BiSe2 [C2/m], (001) surface by r²SCAN+rVV10 → surface formation energy 0.26 J/m^2
V5AlC2(011) slab [No. 71] by r²SCAN → surface formation energy 2.57 J/m^2
SrBi3(111) slab [No. 221] by r²SCAN → surface formation energy 0.40 J/m^2
Ti4MoTe4 [I4/m], (130) surface by PBEsol → surface formation energy 0.61 J/m^2
Mg3Nb6O11 [P-3m1], (01-11) surface by r²SCAN (remark: may be polar) → surface formation energy 1.67 J/m^2
FeCo2B [Pnma], (210) surface by r²SCAN → surface formation energy 2.74 J/m^2
Al10Si2O19(001) slab [No. 6] by r²SCAN+rVV10 → surface formation energy 1.39 J/m^2
RaAs8(001) slab [No. 2] by r²SCAN → surface formation energy 0.46 J/m^2
HfTaC(201) slab [No. 62] by r²SCAN → surface formation energy 2.67 J/m^2
Ba3Ca2Si2N6(110) slab [No. 15] by r²SCAN → surface formation energy 0.82 J/m^2
TaCuAl(001) slab [No. 38] by r²SCAN → surface formation energy 2.55 J/m^2
Rb2CuBr5 [I4mm], (213) surface by r²SCAN+rVV10 (remark: may be polar) → surface formation energy 0.22 J/m^2
Ge3As2P(20-1) slab [No. 12] by r²SCAN+rVV10 → surface formation energy 0.17 J/m^2
Ni3In(211) slab [No. 221] by r²SCAN → surface formation energy 1.72 J/m^2
Zn5In2Te8(150) slab [No. 5] by r²SCAN+rVV10 → surface formation energy 0.50 J/m^2
Bi3Se4Br(101) slab [No. 12] by r²SCAN+rVV10 → surface formation energy 0.30 J/m^2